Calculated properties

At the r2SCAN+SOC level, the (10-10) surface of TiPo (P63/mmc) (12.9 Å film) (remark: doubtful: it includes the strain energy of another functional's geometry) shows a specific surface energy of -0.12 J m-2.
According to PBEsol, the (010) surface plane of TlCuTiTe3 (P21/m) (slab thickness = 5.8 Å) has a specific surface energy of 0.48 J m-2.
According to HSE06, the (001) surface plane of V (Pm-3n) (slab thickness = 4.1 Å) (remark: doubtful: it includes the strain energy of another functional's geometry) has a specific surface energy of 3.03 J m-2. In experiments on V (bcc, Im-3m), the mean surface energy is 2.5 J/m².
At the MS-PBEl level, the (100) surface plane of La5Ir2Zn5 (C2/m) (slab thickness = 17.2 Å) (remark: doubtful: it includes the strain energy of another functional's geometry) shows a specific surface energy of 0.88 J m-2.
According to r2SCAN, the (010) surface plane of Sc6Se5 (C2/m) (slab thickness = 11.3 Å) has a specific surface energy of 0.84 J m-2.
At the SevenNet-l3i5 (machine-learned potential) level, the (010) surface plane of beta-YF3-type GdF3 (slab thickness = 7.0 Å) shows a specific surface energy of 0.49 J m-2.
At the r2SCAN level, the (101) surface plane of La2Hf2O5Se2 (I4/mmm) (slab thickness = 4.0 Å) shows a specific surface energy of 0.86 J m-2.
At the PBEsol level, the (110) surface of Ba4P2O (Cmce) (9.7 Å film) shows a specific surface energy of 0.57 J m-2.
According to MACE-MPA-0 (machine-learned potential), the (11-20) surface plane of NiAl (P3m1) (slab thickness = 4.1 Å) has a specific surface energy of 1.57 J m-2.
At the PET-OMat-S (machine-learned potential) level, the (100) surface of ScPd7As2 (I4/mmm) (4.0 Å film) shows a specific surface energy of 1.17 J m-2.
According to HISS, the (10-10) surface plane of BaRh2In (R-3m) (slab thickness = 8.0 Å) (remark: doubtful: it includes the strain energy of another functional's geometry) has a specific surface energy of 1.06 J m-2.
At the PBEsol level, the (100) surface plane of Fe4CoPt3 (I4/mmm) (slab thickness = 7.5 Å) shows a specific surface energy of 2.56 J m-2.
According to HSE06, the (10-10) surface plane of ZrCuAl (P-62m) (slab thickness = 17.0 Å) (remark: doubtful: it includes the strain energy of another functional's geometry) has a specific surface energy of 2.19 J m-2.
According to HSE06, the (001) surface plane of SrAg2Te2 (C2/c) (slab thickness = 6.8 Å) has a specific surface energy of 0.14 J m-2.
According to PBEsol, the (11-20) surface of RbLiSnCl6 (P312) (13.0 Å film) has a specific surface energy of 0.24 J m-2.
According to r2SCAN, the (010) surface plane of AcLaS4 (Cm) (slab thickness = 12.9 Å) has a specific surface energy of 0.62 J m-2.
At the LDA level, the (110) surface plane of Mg2Nb2O7 (C2/m) (slab thickness = 15.5 Å) (remark: doubtful: it includes the strain energy of another functional's geometry) shows a specific surface energy of 1.07 J m-2.
At the HISS level, the (11-20) surface of Sc4InC2S (P-6m2) (8.4 Å film) (remark: doubtful: it includes the strain energy of another functional's geometry) shows a specific surface energy of 1.73 J m-2.
At the PET-MAD-S 1.6 (machine-learned potential) level, the (100) surface plane of Ag2CdSiS4 (I-42m) (slab thickness = 8.3 Å) shows a specific surface energy of 0.80 J m-2.
According to r2SCAN, the (100) surface plane of Sc2As (P4/nmm) (slab thickness = 11.8 Å) has a specific surface energy of 1.25 J m-2.
According to vdW-DF-C09, the (11-20) surface plane of AgCuZn2 (R-3m) (slab thickness = 6.9 Å) (remark: doubtful: it includes the strain energy of another functional's geometry) has a specific surface energy of 1.75 J m-2.
According to GAM, the (100) surface plane of AgIn2AsSe2 (I-4m2) (slab thickness = 6.4 Å) has a specific surface energy of 0.39 J m-2.
According to r2SCAN, the (110) surface of Ti5MoRu4 (P4/mmm) (8.6 Å film) has a specific surface energy of 2.75 J m-2.
According to PET-OMat-S (machine-learned potential), the (100) surface plane of Ti2CoIn (C2/m) (slab thickness = 18.5 Å) has a specific surface energy of 1.49 J m-2.
According to r2SCAN, the (11-20) surface of La2CoNiO6 (R-3) (5.4 Å film) has a specific surface energy of 1.16 J m-2.
According to r2SCAN, the (010) surface plane of Ca2Bi3 (C2/m) (slab thickness = 9.0 Å) has a specific surface energy of 0.74 J m-2.
According to PET-MAD-S 1.6 (machine-learned potential), the (10-11) surface of Mg2Rh3Ge2 (R-3m) (3.6 Å film) has a specific surface energy of 1.54 J m-2.
At the HSE06 level, the (10-11) surface plane of FeNi6 (R-3) (slab thickness = 4.1 Å) (remark: doubtful: it includes the strain energy of another functional's geometry) shows a specific surface energy of 2.01 J m-2.
At the PBEsol level, the (010) surface plane of Ti2Se3 (P21/m) (slab thickness = 3.5 Å) shows a specific surface energy of 0.63 J m-2.
At the MS0 level, the (100) surface plane of SrLa2S2F4 (I4/mmm) (slab thickness = 4.0 Å) (remark: doubtful: it includes the strain energy of another functional's geometry) shows a specific surface energy of 0.50 J m-2.
At the PET-MAD-S 1.6 (machine-learned potential) level, the (010) surface plane of Hf3TaNb2C6 (C2/m) (slab thickness = 9.6 Å) shows a specific surface energy of 3.62 J m-2.
According to vdW-DF3-opt2, the (110) surface plane of LaPtGeSi (P21/m) (slab thickness = 9.0 Å) (remark: doubtful: it includes the strain energy of another functional's geometry) has a specific surface energy of 1.51 J m-2.